Within r2SCAN+D3(BJ), AgAuS [P21/m] (+1% (100) biaxial strain) is found to have a maximum first-shell bond length around silver of 2.520 Å and a strain along the (100) plane normal of -1.485 %.
Within r2SCAN meta-GGA, Ag2HgBr2I2 [P1] (-0.75% biaxial strain in the (010) plane) is found to have a maximum first-shell bond length around silver of 2.833 Å and a strain along the (010) plane normal of 1.089 %.